First-principles data

r²SCAN gives AuCu₂Al in P4/mmm a density of states within about 0.2 eV of the Fermi level of 0.284 states/eV per atom, a mean Fermi velocity of 11.10 10⁵ m/s, a shear modulus (Hill average) of 49.23 GPa, a Young's modulus (Hill average) of 133.4 GPa, an elastic constant C11 of 190.0 GPa and an elastic constant C12 of 144.5 GPa. WC predicts that Ti2Cu2GeSiSb2 in P-4m2 (on the lattice of Zr2Cu2GeSiSb2) has a density of states within about 0.2 eV of the Fermi level of 0.368 states/eV per atom. DFT-LDA gives MAX-phase Ta₂GaC (-2% (0001) biaxial strain) a density of states within about 0.2 eV of the Fermi level of 0.363 states/eV per atom. HSE predicts that SnGeTe3 in P-31m (-3% biaxial strain in the (0001) plane, other dimensions held) has a density of states within about 0.2 eV of the Fermi level of 0.245 states/eV per atom. GGA-PBEsol predicts that Zr2WSi2 in P4/mbm has a density of states within about 0.2 eV of the Fermi level of 0.333 states/eV per atom. WC predicts that Fe₂MnPd in Fm3̄m has a density of states within about 0.2 eV of the Fermi level of 0.956 states/eV per atom, a mean Fermi velocity of 2.597 10⁵ m/s, a spin polarisation near the Fermi level of -62.10 % and a largest spin moment on one atom of 3.066 μB. GGA-PBEsol predicts that Co4NiPt3 in Cm (on the lattice of Co4PdPt3) has a density of states within about 0.2 eV of the Fermi level of 1.008 states/eV per atom, a spin polarisation near the Fermi level of -69.05 % and a largest spin moment on one atom of 1.889 μB. WC predicts that Fe₅Si in P3̄m1 has a density of states within about 0.2 eV of the Fermi level of 0.751 states/eV per atom, a spin polarisation near the Fermi level of -20.38 % and a largest spin moment on one atom of 2.367 μB. r²SCAN predicts that TaTi₃C₂Si₂ in Pmm2 (at 9 gigapascals) (remark: doubtful: the average over energy may be far from the value at the Fermi level itself, and can even change the other way) has a density of states within about 0.2 eV of the Fermi level of 0.482 states/eV per atom. SCAN predicts that β1-trinickel silicide (+3.6% shear, axes [110] and [001]) has a density of states within about 0.2 eV of the Fermi level of 0.533 states/eV per atom, a mean Fermi velocity of 1.596 10⁵ m/s, an energy relative to the unstrained cell of 6.821 meV/atom and a shear stress of 5.918 GPa. DFT-LDA gives Ag₈Pb in I4/mmm (with the lattice vectors of Ag₈Ga) a density of states within about 0.2 eV of the Fermi level of 0.227 states/eV per atom. LDA+SOC predicts that HfTiAsB in P6₃mc has a density of states within about 0.2 eV of the Fermi level of 0.340 states/eV per atom. r²SCAN+rVV10 gives Au₈Li in I4/mmm (with the lattice vectors of Pt₈Li) a density of states within about 0.2 eV of the Fermi level of 0.229 states/eV per atom. optB88-vdW gives RuRh in P3̄m1 ([112̄0] axis strained uniaxially by +3%) a density of states within about 0.2 eV of the Fermi level of 1.213 states/eV per atom. r²SCAN-L predicts that TiAu₂In in P4/mmm has a density of states within about 0.2 eV of the Fermi level of 0.511 states/eV per atom, a mean Fermi velocity of 5.957 10⁵ m/s, a spin polarisation near the Fermi level of 11.00 % and a largest spin moment on one atom of 0.718 μB. r²SCAN predicts that Zn₄C in Pm3̄m has a density of states within about 0.2 eV of the Fermi level of 0.308 states/eV per atom.